Calculated properties

## clean TiN(100), surface Ti atom (bonded to H and 5 N; 0.1 Å below the adsorbate-free surface's top heavy atom; one of 2 alike) beside intact adsorbed SiH3(NiPr2), surface coverage 0.86 nm⁻²
PBEsol ΔSCF on r2SCAN+rVV10 geometries results
remark: its lab check passed, but had no case like this; its calibration, in a metal, may not carry over
Ti 2p3/2 XPS peak position on a Fermi-referenced binding-energy scale calibrated with one measured line: 454.78 eV